With r²SCAN, we obtain for cesium niobate [R3m, rhombohedral] (remark: doubtful: it includes the strain energy of another functional's geometry) an energy relative to the Amm2 structure of 41.50 meV/atom. With SevenNet-0 (machine-learned potential), we obtain for Ru2Co2CuAl3 [P2/m] (-1.5% biaxial strain in the (001) plane) an energy relative to the unstrained cell of 3.031 meV/atom and a mean in-plane stress, positive in tension of -2.483 GPa.